Computed values

TaWS4 [P-3m1] / PBE+D3(BJ) / a-axis length 3.227 Å / lattice parameter c 24.09 Å / D_calc 7.536 g/cm3 / average nearest-neighbor distance ⟨dNN⟩ 2.436 Å
ordered NiGe₀.₅Si₀.₅ [#11], 7.5 GPa / DFT-PBEsol / maximum first-shell bond length around silicon 2.358 Å / volumetric strain -4.043 %
Y₂AlCoO₆ [#187] / DFT (r2SCAN) (remark: not the ground state; doubtful: it includes the strain energy of another functional's geometry) / formation energy from the elements -2.96 eV atom⁻¹
chromium(II) selenide (CrSe) [#225], 3 GPa / DFT (r2SCAN) / calculated bandgap energy 0.00 eV
indium monosulfide (InS) [#225] / DFT-PBE / DOS near EF (about ±0.2 eV) 0.510 states/eV per atom / mean magnitude of the group velocity on the Fermi surface 7.499 10⁵ m/s / relative energy E_rel (reference: Pnnm structure) 109.2 meV atom⁻¹
Cs₂In₂Br₃F₃ [#160], biaxially strained by +3.6% in the (0001) plane, cell otherwise fixed / DFT-PBE / hole effective mass (harmonic mean over directions) 1.317 m0
sodium (Na) [#139] / DFT-PBEsol (remark: doubtful) / a-axis length 4.186 Å / lattice parameter c 4.141 Å
ordered Al₀.₂Sc₀.₈N [#87], under uniaxial strain of +1.5% in the [001] direction / DFT-PBEsol / strain energy per atom 2.422 meV atom⁻¹ / tension-positive uniaxial stress 4.905 GPa
ordered Hf₀.₇₅Ti₀.₂₅O₂ [#65] / SevenNet-0 (machine-learned potential) / volume per atom 12.2 A^3/atom
Cd4HgTe5 [R3m], +1.6% biaxial strain in the (0001) plane / revPBE / volume per atom 38.9 A^3/atom
ordered In₀.₅Ga₀.₅AlO₃ [#146] / DFT (LDA) / formation energy from the elements -2.64 eV atom⁻¹
In2Ga3AlP6 [Cm], at 3 GPa / DFT (r2SCAN) (remark: doubtful: the average over energy may be far from the value at the Fermi level itself, and can even change the other way) / DOS near EF (about ±0.4 eV) 0.241 states/eV per atom